Computed values

EtCOOH adsorbed on dried amorphous SiO2, with strained, exposed Si and 1.4 free OH per nm², molecularly adsorbed at 0.69 per nm²
functional: HSE06-D3//r2SCAN+rVV10
remark: the same calculation in r2SCAN+rVV10 missed its lab check; one small patch, and a learned potential made the glass; the surface is metastable, as it has a lower form; at best metastable, as a reacted form is lower in r2SCAN+rVV10
energy of adsorption, negative when adsorption is favorable: -1.60 eV